α-cristobalite SiO2(101) surface with 4.9 single silanol groups/nm², reaction Y-O-H* + InMe3 → Y-O-InMe2* + CH4 (next cycle's ligand exchange; following O-H* + YCp3 → O-Y(C5H5)2* + CpH and then O-Y(C5H5)2* + H2O → O-Y(C5H5)(OH)* + CpH and then O-Y(C5H5)(OH)* + H2O → O-Y(OH)2* + CpH; the grafted Y is bonded to three O and one OH of the surface), calculated in a cell of 1.63 square nanometers
functional: rev-vdW-DF2//r2SCAN+rVV10
remark: not checked against measurements; a surface group had already gained or lost an atom, unlike in the equation; the reference surface relaxed to a lower form; the starting fragment isn't quite the equation's
adsorption energy E_ads of the reactant (negative = exothermic): -1.08 eV
energy of the separated products relative to the separated reactants: -1.00 eV
ΔE_rxn (separated reactants → separated products, best site found): -1.32 eV
energy of the adsorbed products relative to the separated reactants, prior to desorption: -1.09 eV
desorption energy E_des of the gaseous product: 0.09 eV